First-principles data

With r2SCAN meta-GGA, we obtain for trigonal Sn4Ge7Pb (P3m1) a DOS within ~0.4 eV of EF of 0.136 states/eV per atom, a Voigt–Reuss–Hill shear modulus of 32.98 GPa, a polycrystalline Young's modulus (Hill) of 81.90 GPa, an elastic stiffness c11 of 98.14 GPa, an elastic stiffness c12 of 32.85 GPa and an elastic stiffness c13 of 23.09 GPa.
Calculations on tetragonal NbTlNa2O4 (I-42m) with DFT (PBEsol) yield a mean high-frequency relative permittivity of 3.923, a directionally averaged long-wavelength refractive index of 1.981, a birefringence n∥ − n⊥ relative to the optic axis of -0.014 and a lowest optical phonon frequency at Γ (imaginary shown as negative) of -28.25 cm⁻¹.
Calculations on monoclinic GaInPSb (P2_1/m) with HSE06 hybrid DFT (remark: without LO-TO splitting) yield a highest-frequency Γ mode without LO–TO splitting of 334 cm⁻¹.
With r2SCAN+SOC, we obtain for orthorhombic CuRuY (Imma) an average volume per atom of 17.0 Å3/atom.
Calculations on monoclinic P2Se (P2_1/m) (+0.75% biaxial strain in the (001) plane) with HSE06+D3(BJ) yield an average volume per atom of 19.7 Å3/atom.
With HSE06 hybrid DFT, we obtain for monoclinic PtBaP2 (P2/m) a calculated band gap Eg of 0.00 eV.
With r2SCAN+rVV10, we obtain for NaCd2GaO4 (I-42m) (remark: doubtful: it relaxed to a cell whose proportions differ from the given one's by over 8%) a ΔEf of -1.63 eV/atom.
With HSE06 hybrid DFT, we obtain for In3Ge (I4/mmm) (remark: doubtful: it relaxed to a cell whose proportions differ from the given one's by over 8%) a calculated band gap Eg of 0.00 eV.